Calculated properties

Formula & Space group & Method & Remark & Result \\
\hline
WSi2N4 & P63/mmc & hybrid DFT (HSE06) & - & calculated direct band gap 3.33 eV; calculated electronic band gap E$_{g}$ with SOC included 2.94 eV \\
TmAuS$_{2}$ & Pnma & hybrid DFT (HSE06) & 4f levels left out & calculated direct band gap 3.00 eV \\
K2NiF4-type Rb$_{2}$CdCl$_{4}$ & - & hybrid DFT (HSE06) & - & calculated direct band gap 5.07 eV; calculated electronic band gap E$_{g}$ with SOC included 4.56 eV \\
K$_{2}$B$_{4}$N$_{5}$H & Pnma & hybrid DFT (HSE06) & - & calculated direct band gap 3.40 eV \\
Li3AsSe4 & I-42m & hybrid DFT (HSE06) & - & calculated direct band gap 2.42 eV \\
Sn$_{2}$GeS$_{3}$ & Pnma & hybrid DFT (HSE06) & - & calculated direct band gap 1.41 eV; calculated electronic band gap E$_{g}$ with SOC included 0.99 eV \\
ZnGa$_{2}$GeAs$_{4}$ & I$\bar{4}$2m & hybrid DFT (HSE06) & - & calculated direct band gap 1.12 eV; crystal density 5.24 g/cm3 \\
GaSe$_{2}$ & P$\bar{1}$ & hybrid DFT (HSE06) & - & calculated direct band gap 1.36 eV; calculated electronic band gap E$_{g}$ with SOC included 1.34 eV \\